{"formula": "Ni2Al3 intermetallic", "sg": "P-3m1, trigonal", "case": "Fe solute, element-rich limits at μi = μi(pure element) or where a vacancy formation energy reaches zero, other compounds neglected", "xc": "r2SCAN", "remark": "this method missed its lab check; this route is in doubt", "equilibrium Ea for Ni-vacancy-assisted diffusion from the ground-state site, Ni-rich [eV]": 5.47, "equilibrium activation energy Q for diffusion via Ni vacancies in the Al-rich limit, measured from its lowest-energy site [eV]": 2.86}
{"formula": "Ni2Si (dinickel silicide)", "sg": "Pnma, orthorhombic", "case": "Nb solute, element-rich limits at μi = μi(pure element) or where a vacancy formation energy reaches zero, other compounds neglected", "xc": "PBEsol on r2SCAN geometries", "remark": "the same calculation in r2SCAN missed its lab check", "equilibrium Ea for Ni-vacancy-assisted diffusion from the ground-state site, Ni-rich [eV]": 3.77, "equilibrium activation energy Q for diffusion via Ni vacancies in the Si-rich limit, measured from its lowest-energy site [eV]": 1.86}
{"formula": "Ni3Si (trinickel silicide)", "sg": "Pm-3m, cubic", "case": "In solute, element-rich limits at μi = μi(pure element) or where a vacancy formation energy reaches zero, other compounds neglected", "xc": "RPBE on r2SCAN geometries", "remark": "the same calculation in r2SCAN missed its lab check; this route is in doubt", "equilibrium Ea for Ni-vacancy-assisted diffusion from the ground-state site, Ni-rich [eV]": 3.69, "equilibrium activation energy Q for diffusion via Ni vacancies in the Si-rich limit, measured from its lowest-energy site [eV]": 1.46}